## V2TaNbO8 (Immm)
r2SCAN+D3(BJ) results
remark: doubtful: the run may have ended in a false, metastable or unconverged electronic or spin state
density of states within about 0.4 eV of the Fermi energy: 0.364 states/eV per atom
spin polarization near the Fermi level: 94.75 %

## Y3ScO6 (Cmc21), Al substituting for Sc, 1 in 4
HSE06 results
a-axis lattice constant: 8.845 Å
b lattice parameter: 11.06 Å
cell parameter along the c axis: 5.485 Å
change in cell volume per atom: -0.003 %